DFT results

Compound & System & Method & Remark & Result \\
\hline
bare W(110) & full inhibitor layer of 1,2-ethanedithiol (bound by ethanedithiol → C2H5S2* + ½ H2), 1.48 nm² cell, 3.4 molecules per nm² & optB88-vdW//r2SCAN+rVV10 & r2SCAN+rVV10 missed its lab check on layers' densities and losses; a denser layer of further products may form & average ΔE of reaction per molecule -3.05 eV \\
Mo (110), bare & reaction Mo(CO)6 → Mo(CO)5* + CO* at a full inhibitor layer of N,N-dimethylaniline (bound by PhNMe2 → C8H10N* + ½ H2; 2.0 per nm²), 10 Pa gas pressure, 1.54 nm² cell & transition-state theory on r2SCAN+rVV10 & not checked against measurements; from a constrained structure, not a true saddle; other bonds change too; with estimated vibrations & log10 of the back-reaction rate constant in s⁻¹ at 250 °C -7.2 \\
bare Cu(111) & reaction [C6H6N]* + Ta(NtBu)(NMe2)3 → NMe2* + [C6H6N]Ta(NtBu)(NMe2)2 (Ta(NtBu)(NMe2)3 = (tert-butylimido)tris(dimethylamido)tantalum) at a full inhibitor layer of aniline (bound by aniline → C6H6N* + ½ H2; 5.4 per nm²), 1.48 nm² cell, gas at 10 Pa & transition-state theory on r2SCAN+rVV10 & not checked against measurements; a surface atom is drawn up, over an unknown barrier; with estimated vibrations & E$_A$ (Arrhenius) for volatile product desorption at 250 °C 1.34 eV; log10(A$_{des}$ / s⁻¹) for the gaseous product at 250 °C 20.0; log10 k$_{des}$ (k$_{des}$ in s⁻¹) for the gaseous product at 250 °C 7.1 \\
methylated amorphous SiO2 (a model of SiOCH), with 2.8 Si-CH3 and 1.4 OH per nm², carrying the product of O-H* + CoCp2 → O-Co(C5H5)* + CpH & reaction Co(C5H5)* + H2 → CoH* + CpH, in-plane cell area 1.45 nm² & r2SCAN+rVV10 & not checked against measurements; a spin crossing wasn't calculated; one patch of a glass that a learned potential made; the precursor's own reaction is doubtful; the slab may have a lower form & activation energy E$_a$ referenced to the adsorbed state 0.72 eV; apparent activation energy relative to the separated reactants 0.39 eV \\
Ru (0001), bare & triisobutylaluminium adsorbed on a full inhibitor layer of (dimethylamino)trimethylsilane (bound by SiMe3(NMe2) → SiC5H14N* + ½ H2; 1.9 per nm²), less one molecule per cell,, in-plane cell area 1.57 nm² & r2SCAN+rVV10 & - & minimum interatomic distance between Al of the adsorbed molecule and Ru of the substrate surface 2.63 angstrom; height of the precursor Al atom above the topmost heavy atom of the undisturbed layer -2.4 angstrom \\
bare amorphous HfO$_2$ surface & reaction [C6H5N]H* + Hf(NMe2)4 → [C6H5N]Hf(NMe2)3* + HNMe2 (Hf(NMe2)4 = tetrakis(dimethylamido)hafnium) at a full inhibitor layer of aniline (bound by aniline → C6H6N* + H*; 1.7 per nm²), 10 Pa gas pressure, 1.19 nm² cell & transition-state theory on rev-vdW-DF2//r2SCAN+rVV10 & not checked against measurements; one patch of a glass that a learned potential made; with estimated vibrations & common logarithm of the net per-site reaction rate in s⁻¹ at 150 °C, competition from other reactions ignored -13.4; common logarithm of the net per-site reaction rate in s⁻¹ at 250 °C, competition from other reactions ignored -12.0; common logarithm of the net per-site reaction rate in s⁻¹ at 350 °C, competition from other reactions ignored -11.0 \\
bare TiN(100) surface & reaction MoCl5 → MoCl4* + Cl* at a full inhibitor layer of isopropanol (bound by iPrOH → C3H7O* + ½ H2; 5.0 per nm²), 10 Pa gas pressure, 1.78 nm² cell & transition-state theory on optB88-vdW//r2SCAN+rVV10 & not checked against measurements; a product has no bond to the surface, and might desorb; each molecule is taken to wait as the bound ion; from a constrained structure, not a true saddle; the adsorbed precursor is ionized, so this holds only at about one per cell; the product can fall back, so it assumes a further step that takes 1 s; with estimated vibrations & common logarithm of the net per-site reaction rate in s⁻¹ at 250 °C, competition from other reactions ignored -1.5; common logarithm of the net per-site reaction rate in s⁻¹ at 400 °C, competition from other reactions ignored -1.6; common logarithm of the net per-site reaction rate in s⁻¹ at 550 °C, competition from other reactions ignored -3.2 \\
a-MoO$_3$ surface (4.1 OH nm⁻²) representing the native oxide of molybdenum & reaction Ru(EtCp)2 → C14H17Ru* + H* (by C-H scission; Ru(EtCp)2 = bis(ethylcyclopentadienyl)ruthenium) at a full inhibitor layer of butanethiol (bound by BuSH + OH* → C4H9S* + H2O; 4.1 per nm²), 10 Pa gas pressure, 1.46 nm² cell & transition-state theory on r2SCAN+rVV10 & not checked against measurements; a higher saddle may lie on the way; a surface atom is drawn up, over an unknown barrier; from a constrained structure, not a true saddle; its electronic state is in doubt; one patch of a glass that a learned potential made; with estimated vibrations & Arrhenius activation energy referenced to the adsorbed state at 250 °C 2.18 eV; log10 of the forward prefactor in s⁻¹ at 250 °C, with the adsorbed state as the initial state 13.6; log10(k/s⁻¹) from the adsorbed state at 250 °C -7.4; log10 of the back-reaction rate constant in s⁻¹ at 250 °C 6.0; log10 of forward reaction events per site per second at 250 °C, disregarding the reverse reaction -13.8 \\
a-Al$_2$O$_3$ (7.2 OH/nm²) & trimethylindium adsorbed on a full inhibitor layer of aniline (bound by aniline + OH* → C6H6N* + H2O; 4.5 per nm²), in-plane cell area 1.11 nm² & HSE06-D3(BJ)//r2SCAN+rVV10 & not checked against measurements; one patch of a glass that a learned potential made; the slab has a lower form & adsorption energy of the intact molecule, negative when bound -0.53 eV \\
amorphous Si3N4 with 4.3 NH2 and 4.3 NH per nm², carrying the product of Ru(PhEt)(Et-chd) → Ru(PhEt)* + Et-chd & H2 adsorbed, 1.16 nm² cell, gas at 10 Pa & transition-state theory on r2SCAN+rVV10 & not checked against measurements; includes a rearrangement of the surface; one patch of a glass that a learned potential made; the precursor's own reaction is doubtful; the reference surface relaxed to a lower form; the slab has a lower form & log10 of the equilibrium fractional coverage by the intact molecule at 250 °C, ignoring reactions -6.1 \\
θ-TaN(0001) terminated by a full layer of NH at the next N sites & MoCl5 adsorbed, in-plane cell area 0.89 nm² & rev-vdW-DF2//r2SCAN+rVV10 & not checked against measurements; crowded by its periodic images; includes a change of the surface's moments; its electronic state is in doubt; the adsorbed molecule is an ion & adsorption energy of the intact molecule, negative when bound -1.48 eV \\
Ru(0001) + 0.25 ML O (hcp, 2×2) vs. amorphous SiO$_2$, 4.1 OH/nm² & initial uptake of methoxo(methyl)bis(methylcyclopentadienyl)hafnium with no inhibitor, at 10 Pa precursor & transition-state theory on rev-vdW-DF2//r2SCAN+rVV10 (no better than guessing on published processes) & this method missed its lab check on sticking probabilities; first steps on ideal surfaces, not a film's selectivity; one patch of a glass that a learned potential made; the limits are for a further step that takes 1 s or no time; the reference surface relaxed to a lower form; the slab has a lower form; this approach missed its lab check on selectivity & lower limit of log10 of the uptake rate on O-precovered Ru divided by that on SiO$_2$ at 350 °C 0.6; upper limit of the decadic logarithm of the O-covered Ru/SiO$_2$ uptake rate ratio at 350 °C 1.9 \\
wurtzite CoO(0001) with 5.7 bridging OH per nm² (a model of cobalt's native oxide) & reaction Ru(acac)2(CO)2 → Ru(acac)(CO)2* + acac* (Ru(acac)2(CO)2 = bis(acetylacetonato)dicarbonylruthenium), 1.40 nm² cell, gas at 10 Pa & transition-state theory on rev-vdW-DF2//r2SCAN+rVV10 & this method missed its lab check on sticking probabilities; a lower path may exist; a lower, reacted state exists; this method nearly closes the oxide's gap & Arrhenius activation energy referenced to the adsorbed state at 250 °C 1.27 eV; log10(k/s⁻¹) from the adsorbed state at 250 °C -0.6; log10 of the back-reaction rate constant in s⁻¹ at 250 °C -1.9; log10 of forward reaction events per site per second at 250 °C, disregarding the reverse reaction -8.9 \\
Si(100)-2×1 fully covered by H–Si–Si–NH$_2$ dimers with the same orientation along the row & reaction Ru(tmm)(CO)3 → Ru(tmm)(CO)2* + CO (Ru(tmm)(CO)3 = tricarbonyl(trimethylenemethane)ruthenium), 10 Pa gas pressure, 1.18 nm² cell & transition-state theory on rev-vdW-DF2//r2SCAN+rVV10 & this method missed its lab check on sticking probabilities & Arrhenius activation energy referenced to the adsorbed state at 250 °C 1.66 eV; log10(k/s⁻¹) from the adsorbed state at 250 °C -2.9; log10 of the back-reaction rate constant in s⁻¹ at 250 °C 4.9; log10 of the reaction probability per surface collision at 250 °C -16.5 \\